Simulation summary

* amorphous SiO2 with 4.1 OH per nm², C atom (in a molecule with no bond to the surface; bonded to 2 O and C) of intact adsorbed EtCOOH, coverage 0.69 per nm²: r2SCAN on r2SCAN+rVV10 geometries (remark: one small patch, and a learned potential made the glass; the surface is metastable, as it has a lower form) C Bader charge (ground state) 1.59 e, Bader charge of C with the core hole (hole charge included) 0.49 e, increase in the adsorbate's Bader electron population with the core hole (an overestimate of the charge transfer) 0.09
* otherwise H-covered Ge(110), band of the rock of CH3 bonded to Si (mixed with the wag of SiH2 bonded to C and Ge; 2 modes per cell) at the reacting site after the step SiH3CH3(g) → SiH2CH3* + H* (at two bonded surface atoms (bare Ge and bare Ge)), 1.4 nm² cell: PBEsol (remark: the product may have lower forms) intensity-weighted band center in the harmonic approximation 815 cm^-1
* 4H-SiC (P63mc), oxygen interstitial defect (O(i)), polytype 4H, defect charge 0, C position with 4-fold Si coordination at 1.88-1.90 Å: r2SCAN q_Bader(Si) for one atom 5.0 Å from the defect center 2.74 e
* gas-phase reaction Ti(OMe)3(OiPr) → Ti(OH)(OMe)3 + propene: CCSD(T)//PBE0-D3(BJ) (remark: not checked against measurements) reaction enthalpy change, ΔH_rxn (298 K) 71.9 kJ mol⁻¹
* bare W(110), bis(ethylcyclopentadienyl)ruthenium adsorbed, 1.13 nm² cell: r2SCAN+rVV10 (remark: crowded by its periodic images; the adsorbed molecule has a nearly broken bond) change in surface dipole moment per simulation cell upon adsorption (positive when its positive end faces outward) 0.97 e Å, adsorption-induced change in work function, ΔW -1.56 eV, ΔZPE for adsorption -0.28 eV, ΔS_ads (harmonic, 250 °C, 1 bar) -211 J/(mol K)
* reaction TaF5(OH2)(g) + e⁻ → TaF4(OH2)(g) + F⁻(g): PBE0-D3(BJ)//ωB97X-D3(BJ) (remark: not checked against measurements) thermochemical threshold Eth(0 K) 2.89 eV
* the reaction CH3NC(CH2)NCH* → CH3NCCH2* + HCN* on Ru(10-11): RPBE//rev-vdW-DF2 (remark: not checked against measurements) ΔE of reaction with adsorbates at infinite separation -0.98 eV
* amorphous Al2O3 on amorphous InGaZnO4, O atom (bonded to 3 Al at 1.77 to 1.87 Å; 4.3 Å from the defect's centre; 4.6 Å into the amorphous Al2O3 from the interface) at an O vacancy (charge 0; 0.4 Å into the amorphous Al2O3 from the interface) in a stack: PBEsol ΔSCF on HSE06 geometries (remark: atoms' shifts narrowly missed their lab check; one small model of the interface; includes a wider rearrangement of the stack) XPS binding-energy shift of O 1s from the same atom's defect-free value -0.07 eV, initial-state contribution to the O 1s core-level shift relative to the same atom without the defect -0.11 eV, screening part of the defect-induced O 1s core-level shift (same atom, with vs. without the defect) 0.04 eV